First-principles data

* amorphous InGaZnO4, Zn atom (neighbours O at 1.93, 1.99, 2.02 and 2.04 Å; H at 1.67 Å; nearest metal In at 2.95 Å; 1.67 Å from the defect) at interstitial H (charge 0; as H on metal; nearest metals Zn at 1.7 Å, In at 1.9 Å, Ga at 2.8 Å, Zn at 2.8 Å and In at 2.9 Å): DFT-r2SCAN (remark: a learned potential made the glass; the structure isn't a minimum in HSE06; this form is never the stable one in HSE06) atomic s spin population ρs in the PAW sphere -0.008 electrons, p contribution to the atom's net spin in its projector augmented-wave (PAW) sphere -0.010 electrons, d component of the site-projected spin magnetisation (PAW sphere) 0.094 electrons